Compound, Case, Method, Remark, "log D (base 10, D in cm²/s) for the +1 charge state at 100 °C"
interstitial H in amorphous InGaZnO4, 168-atom sample no. 1, r²SCAN + transition-state theory, "a learned potential made the glass; the activation energy is too high, to judge by measurements", -16.1